According to r2SCAN+D3(BJ)-ATM, the Ba$_{Ac}$ defect in AcNa$_2$RbI$_6$ (space group #146) (1 in 4) has a net magnetic moment of the simulation cell (spin only) of 0.998 μB and a largest local magnetic moment (spin contribution) of 0.179 μB. At the MS2 level, the neutral Sr$_{i}$ defect in SrLi$_2$Se$_2$ (space group #164) (30-atom cell) (remark: doubtful) shows a net magnetic moment of the simulation cell (spin only) of 0.250 μB and a largest local magnetic moment (spin contribution) of 0.021 μB. According to DFT-PBEsol, In$_2$AgAu$_2$ (space group #59) has an electronic density of states near the Fermi level (within about 0.2 eV) of 0.330 states/eV per atom. At the mBEEF level, VTa$_2$O$_6$ (space group #136) (remark: not the ground state) shows a largest local magnetic moment (spin contribution) of 2.504 μB.